Calculated properties

Cs2HgSe (Fm-3m), at the lattice parameters of Cs2HgTe
functional: vdW-DF-C09
bulk elastic modulus: 13 GPa

VWC2 (Pmm2)
functional: rev-vdW-DF2
theoretical E_gap: 0.0 eV